DFT results

gas-phase dissociation NbO(OH)(OiPr)2⁺ → NbO(OH)(OiPr)⁺ + OiPr | ωB97M-V//ωB97X-D3(BJ) (remark: not checked against measurements) | dissociation energy at 0 K 2.61 eV
bare β-Ga$_2$O$_3$(010) slab, etch step *OH + *OH → *O + H2O(g) (H2O forming from OH and a neighbouring OH; once the site has reacted with 2 HCl), simulation cell of 1.37 nm² | HSE06-D3(BJ)//r2SCAN+rVV10 (remark: not checked against measurements; a higher saddle may lie on the way; the initial surface may have a lower form; the saddle covers only a later part of the step; the saddle covers only part of the step; the surface is metastable, as it has a lower form) | reverse barrier (from the adsorbed products) 0.43 eV
α-cristobalite SiO2(101) with 4.9 single silanols per nm², band of the scissor of CH2 bonded to C and Ru (mixed with the C-C stretch of CH2 bonded to C and Ru; antisymmetric deformation of CH3 bonded to C; 2 modes per cell) at the reacting site after the step O-H* + Ru(EtCp)(dmpd) → O-Ru(dmpd)* + EtCpH (dmpd = 2,4-dimethylpentadienyl), 1.6 nm² cell | r2SCAN+rVV10 (remark: such values missed their lab check in r2SCAN+rVV10; the product may have lower forms) | harmonic wavenumber of the band's lowest mode 1490 cm-1 | harmonic wavenumber of the band's highest mode 1515 cm-1
monoclinic HfO$_2$ (No. 14), W–C complex (W$_{Hf}$–C$_{O}$), charge -2, spin 1, on the O site with 4 Hf at a mean 2.20 Å, about C1 symmetry, nucleus: W with 1 C at 2.04 Å and 6 O at 2.07 to 2.23 Å, part of the defect and with the most spin | DD-PBE0 on HSE06 geometries (remark: transition-metal guests' couplings missed their lab check; the orbital term is left out, and may be large; the isotropic part lacks core polarization) | axial ¹⁸³W hyperfine coupling b (A∥ = a + 2b) -9.19 MHz